DFT results

alpha-gallium nitride, defect pair of a nitrogen self-interstitial and a phosphorus-on-nitrogen substitution (Nᵢ–P_N), charge +1, C1 symmetry, local vibrational mode: the 5th highest of 6 found about its light atoms, in a phonon gap / r2SCAN / share of the mode's kinetic energy (on an N 1.74 Å from the defect's P): 0.47 / share of the mode's kinetic energy (on an N 1.78 Å from the defect's P): 0.19 / share of the mode's kinetic energy (on the defect's N): 0.07 / share of the mode's kinetic energy (on the defect's P): 0.04 / share of the mode's kinetic energy (on a Ga 1.93 Å from the defect's N): 0.04 / share of the mode's kinetic energy (on a Ga 2.53 Å from the defect's P): 0.03